Calculations on a Ga vacancy near the interface of Al2O3 on GaN(0001) (d = 0.8 Å from interface 1 into GaN, (0001) Ga-face of GaN abutting Al₂O₃, NN: 3 N + 1 O) with HSE06 (remark: one site in one model; a metastable level; the defect moves or rebonds away from this site; includes a wider rearrangement of the stack; not converged with the cell's size; this method missed its lab check; includes rebonding) yield an E_T,vert(+2→+1) − E_V(GaN) of 3.52 eV, an E(q = +1, geometry of q = +2) − E(q = +1, relaxed geometry) of 1.57 eV, an E_T,vert(+1→+2) − E_V(GaN) of 0.69 eV, an E(q = +2, geometry of q = +1) − E(q = +2, relaxed geometry) of 1.26 eV and a ΔQ = (Σ m_i ΔR_i²)^½ between charge states +2 and +1 of 4.5 amu^½ Å.